Simulation summary

Calculations on the ytterbium palladium gold silicide YbPdAuSi$_{2}$ (I-4m2) with r2SCAN yield a 5d orbital population per Yb atom (occupied states) of 2.0, a centre of gravity of the occupied Yb 5d states with respect to the Fermi energy of -3.96 eV, a 4f orbital population per Yb atom (occupied states) of 13.7, a centre of gravity of the occupied Yb 4f states with respect to the Fermi energy of -0.33 eV, a 4d orbital population per Pd atom (occupied states) of 9.3 and a centre of gravity of the occupied Pd 4d states with respect to the Fermi energy of -3.65 eV.
Calculations on Li$_{2}$EuGeO$_{2}$S$_{2}$ (C2) with r2SCAN yield a 4p orbital population per Ge atom (occupied states) of 1.2, a centroid of the occupied Ge 4p PDOS (E$_{VBM}$ = 0) of -6.73 eV, a 2p orbital population per O atom (occupied states) of 5.1, a centroid of the occupied O 2p PDOS (E$_{VBM}$ = 0) of -5.63 eV, a 3p orbital population per S atom (occupied states) of 4.7 and a centroid of the occupied S 3p PDOS (E$_{VBM}$ = 0) of -4.47 eV.